Calculated properties

Compound  System  Functional  Remark  Pseudocubic lattice parameter, shortest axis [Å]  Middle pseudocubic lattice parameter [Å]  max(apc, bpc, cpc) [Å]
strontium- and tantalum-codoped HfO₂, space group Pbcn (No. 60), cation-site fractions 3.12% Sr and 6.25% Ta  fully relaxed, single Hf₂₉Ta₂SrO₆₄ SQS  r2SCAN meta-GGA  not checked against measurements  4.912  5.231  5.755